Computed values

TiO2-terminated tetragonal SrTiO3 (001), originally clean, after adsorbing 5.0 HCl per square nanometre, 1.21 nm^2 surface supercell by r2SCAN+rVV10 (remark: a rebuilt layer, which a real surface needn't reach; from a provisional projection) -> initial mean ICOHP of the O–Ti back bonds that survive modification, for surface O that ends up lifted and bonded to 2 added H -5.66 eV, mean ICOHP per surviving O–Ti back bond on the modified surface (lifted surface O bonded to 2 of the added H atoms) -2.74 eV